First-principles data

When a surface Mo atom (bonded to 10 Mo, and to S of the adsorbate; 0.1 Å above the adsorbate-free surface's top heavy atom; one of 2 alike) beside intact adsorbed EtSH on bare Mo(110) slab (adsorption density 0.89 nm⁻²) is calculated with r2SCAN on r2SCAN+rVV10 geometries (remark: at best metastable, as a reacted form is lower), the ground-state partial charge on Mo from Bader analysis is 0.12 e and the atoms-in-molecules (AIM) charge on Mo with the core vacancy present and its charge counted is -0.32 e.